Simulation summary

Task: estimate the HSE06 result for wurtzite Al0.83Sc0.17N with Gd on 12.5% of the cation sites (stress-free, one quasi-random Al34Sc8Gd6N48 cell, single domain) (remark: not checked against measurements).
Answer: C11 286 GPa, C12 142 GPa, C13 124 GPa, C33 234 GPa and C44 93 GPa

Q: What does LAK ΔSCF on r²SCAN geometries give for a Ga atom (neighbours O at 1.84, 1.86, 1.86 and 1.87 Å; nearest metal In at 3.01 Å; 2.39 Å from the defect) at interstitial H (charge +1; as a hydroxyl; nearest metals Ga at 2.4 Å, Ga at 2.5 Å, In at 2.7 Å, Ga at 2.8 Å and In at 3.5 Å) in amorphous InGaZnO4 of low density (5.53 g/cm³) (remark: not checked against measurements; a learned potential made the glass; without the cell's charged background, about 0.2 eV higher per unit of positive charge)?
A: The gallium 2p core-level binding energy minus its mean value in the film without defects is 0.41 eV.

Q: What does scalar-relativistic MP2 give for an isolated neutral Cs–Hf atom pair (lowest electronic state found, relative to the separate atoms) (remark: not checked against measurements; lacks spin-orbit coupling, which matters here)?
A: The energy relative to the separated atoms at R = 1.2 Å is 138.6 eV, the energy relative to the separated atoms at R = 1.3 Å is 95.13 eV, the energy relative to the separated atoms at R = 1.4 Å is 65.43 eV, the energy relative to the separated atoms at R = 1.5 Å is 45.06 eV, the energy relative to the separated atoms at R = 1.6 Å is 31.30 eV and the energy relative to the separated atoms at R = 1.8 Å is 14.99 eV.

Task: estimate the r²SCAN+rVV10 result for the reaction Mo(CO)6 → Mo(CO)5* + CO* at a full inhibitor layer of butanoic acid (bound by nPrCOOH → C4H7O* + O* + ½ H2; 3.9 per nm²), less one molecule per cell, on bare Mo(110) (1.54 nm² cell) (remark: not checked against measurements; a higher saddle may lie on the way; from a constrained structure, not a true saddle).
Answer: E_TS relative to the separated reactants -0.96 eV and increase in TS energy caused by the inhibitor, relative to the uninhibited surface, each at its best site 4.35 eV

Q: What does r2SCAN give for interstitial Al in WN (Pm-3m) (remark: not checked against measurements)?
A: The dissolution energy of Al, referenced to bulk Al is -1.82 eV.

Task: estimate the B2GP-PLYP-D3(BJ)//ωB97X-D3(BJ) result for the gas-phase dissociative ionization e⁻ + C2H5Cl → CH3CHCl⁺ + H + 2 e⁻ (parent molecule: chloroethane) (remark: this method's mean absolute error is over its lab check's limit).
Answer: thermochemical onset at 0 K 11.84 eV

Task: estimate the r2SCAN result for w-AlN:Sc with Sc at 41.7% of cation sites ((0001) film at -3% biaxial strain, one quasi-random Al28Sc20N48 cell, single domain) (remark: not checked against measurements).
Answer: e33 1.52 C m⁻², e31 -0.75 C m⁻², e15 -0.44 C m⁻² and piezoelectric modulus e31,f of a laterally clamped film -1.55 C m⁻²

Q: What does r²SCAN+rVV10 give for the reaction Mg(C5H5)2(g) → MgC5H5* + C5H5* (dissociative adsorption; MgC5H5 goes to the Ga atom and C5H5 to the N atom) at two top atoms that surface each other across a trough (bare Ga and bare N) on clean GaN (112̄0) (1.14 nm² cell) (remark: this method missed its lab check on barriers; a higher saddle may lie on the way; a lower path may exist; crowded by its periodic images; one fragment hasn't reached its own site; the saddle covers only a later part of the step)?
A: The activation barrier from the adsorbed state is 2.88 eV, the E_TS relative to separated reactants is 1.00 eV, the reverse activation energy is 1.59 eV and the overall energy barrier (largest rise from any state to a later one) is 2.88 eV.

Q: What does PBEsol give for monoclinic P21/c Hf₀.₅Zr₀.₅O₂ doped with 12.5% Ti on the cation sites (clamped to the polar phase's (001) plane at +2% biaxial strain, in its own lowest orientation, one quasi-random Hf14Zr14Ti4O64 cell) (remark: not checked against measurements)?
A: The orientationally averaged static dielectric constant, clamped cell is 21.5, the static relative permittivity perpendicular to the film, strain fixed, long and twofold axes in-plane is 25.2, the ε_∞ (mean) is 5.37, the lowest principal static dielectric constant at constant strain is 17.3, the intermediate principal static dielectric constant at constant strain is 21.9 and the largest principal static ε_r at constant strain is 25.3.

Q: What does HSE06 ΔSCF on r²SCAN geometries give for a Ga atom (neighbours O at 1.80, 1.84, 1.85 and 1.89 Å; nearest metal Ga at 3.01 Å) in Ga-Zn-O in the amorphous phase (Ga:Zn at. ratio 5:1) (defect-free, quenched sample 2) (remark: not checked against measurements; a learned potential made the glass)?
A: The gallium 2p core-level binding energy minus its mean value in the film without defects is -0.03 eV.

Q: What does r²SCAN+rVV10 give for polar orthorhombic (Pca21) HfO2 (stress-free)?
A: The average Bader charge of Hf is 2.73 e and the average Bader charge of O is -1.37 e.

Task: estimate the one-shot HSE06 on r²SCAN+rVV10 orbitals and geometries result for a freestanding (101)-oriented Hf₀.₅Zr₀.₅O₂ thin film 8 cation layers thick, cut from the ferroelectric orthorhombic Pca2_1 phase (polar axis c, Hf and Zr in alternate planes, with 3 H2O taken up on each face per 37 Å² cell) (remark: this method missed its lab check; it may have no barrier to the lower form; sensitive to the arrangement of H; only metastable; the k-mesh can miss a band edge).
Answer: bulk-referenced ionization potential of the positively polarized surface 5.36 eV and E_vac − E_VBM(bulk) at the negative polar surface 8.21 eV